Calculated properties

We ran rev-vdW-DF2 on the reaction SiH$_{4}$* + Br* → SiH$_{3}$* + HBr* on Mo/Si-terminated tetragonal MoSi$_{2}$(110) and found that its transition-state Si–H bond length for the bond being broken is 2.44 Å, its length of the forming H-Br bond in the transition state is 1.48 Å, its imaginary frequency of the transition state (magnitude, rigid slab) is 168 cm-1, its net Bader charge of the adsorbate at the transition state is -0.31 e and its ZPVE correction to the forward barrier height is 0.00 eV.
When H transfer to the surface (SiH$_{2}$Cl$_{2}$* → SiHCl$_{2}$* + H*) on the Si-terminated Mo$_{3}$Si(110) slab with a preadsorbed Br layer of 7.4 atoms nm⁻² (surface cell area 1.35 nm²) is calculated with rev-vdW-DF2 (remark: the saddle has no imaginary mode on a rigid slab; the layer rearranges into a higher form than its reference, and a lower one may exist), the transition-state Si–H bond length for the bond being broken is 1.95 Å, the net Bader charge of the adsorbate at the transition state is -0.43 e and the ZPVE correction to the forward barrier height is -0.07 eV.